* hexagonal MnAu₂Al (P6₃/mmc, hexagonal), neutral missing Au atom, 32-atom host supercell: PBEsol density of states within about 0.4 eV of the Fermi energy 0.408 states/eV per atom, spin polarisation of the electronic states near the Fermi level -16.13 %, net magnetic moment of the simulation cell (spin only) 32.86 μ_B, maximum local spin moment 4.168 μ_B
* CaCu2Sb2O4Se2 (C2/m), Ge substituting for Sb, 1 in 8: HISS density of states within about 0.4 eV of the Fermi energy 0.198 states/eV per atom
* PdAgS4 (P2/c), neutral S-on-Pd antisite, 24-atom cell: r2SCAN+SOC (remark: doubtful: the cell's symmetry or starting geometry may have kept it from a lower structure) density of states within about 0.4 eV of the Fermi energy 0.481 states/eV per atom
* triclinic La₂Y₃ScTe₆ (P1̄, triclinic), neutral Sc-on-Y antisite (site 2 of 2), 36-atom host supercell: HSE06 density of states within about 0.4 eV of the Fermi energy 0.566 states/eV per atom
* orthorhombic Fe₂Pd₆Au (Fmmm, orthorhombic), neutral Pd-on-Fe antisite, 27-atom host supercell: PBEsol density of states within about 0.4 eV of the Fermi energy 0.865 states/eV per atom, spin polarisation of the electronic states near the Fermi level -36.27 %, maximum local spin moment 3.266 μ_B
* orthorhombic HfNb₂B₄ (Immm, orthorhombic): r2SCAN density of states within about 0.4 eV of the Fermi energy 0.168 states/eV per atom
* HfZrCN (I-4m2), neutral N vacancy, 32-atom cell: r2SCAN density of states within about 0.4 eV of the Fermi energy 0.243 states/eV per atom
* orthorhombic Ta₃Nb₄N₇ (Amm2, orthorhombic): r2SCAN+SOC density of states within about 0.4 eV of the Fermi energy 0.071 states/eV per atom
* tetragonal Nb₃WMo₄ (P4/mmm, tetragonal), Ta-for-Mo substitution (8-fold site), doped with 25% tantalum: r2SCAN+SOC density of states within about 0.4 eV of the Fermi energy 0.703 states/eV per atom
* orthorhombic Ta₄Cr₇Mo (C222₁, orthorhombic), mid pair: SCAN+rVV10 density of states within about 0.4 eV of the Fermi energy 0.978 states/eV per atom
* Co4SnSb12 (Im-3), neutral Co vacancy, 34-atom cell: HSE06 density of states within about 0.4 eV of the Fermi energy 0.274 states/eV per atom
* tetragonal MnFe₆Ni₇ (P4/mmm, tetragonal), Au-for-Ni substitution (site 2 of 4), doped with 14.3% gold: r2SCAN density of states within about 0.4 eV of the Fermi energy 0.588 states/eV per atom, spin polarisation of the electronic states near the Fermi level -51.93 %, maximum local spin moment 3.555 μ_B
* monoclinic YSc₅S₆ (C2/m, monoclinic): r2SCAN+rVV10 density of states within about 0.4 eV of the Fermi energy 0.512 states/eV per atom
* cubic Fe₃Al (Fm3̄m, cubic): PBEsol density of states within about 0.4 eV of the Fermi energy 1.039 states/eV per atom, spin polarisation of the electronic states near the Fermi level -21.04 %, maximum local spin moment 2.307 μ_B; vs lab value: ordered moment 1.46 μB (D03, for Fe, 298 K, A site, neutron diffraction)
* 6R-TaSe2 (R3m), Zr substituting for Ta (site 1 of 2), 1 in 8: HSE06 (remark: doubtful: the cells may differ in a second way, such as a distortion that only some of them made, so their differences needn't come from the stated change) density of states within about 0.4 eV of the Fermi energy 0.364 states/eV per atom
* orthorhombic Ta₅Nb₃Co (Imm2, orthorhombic): HSE06 density of states within about 0.4 eV of the Fermi energy 0.745 states/eV per atom, enthalpy of mixing ΔH_mix from the I4/mmm end members Ta₈Co and Nb₈Co 2.992 meV atom⁻¹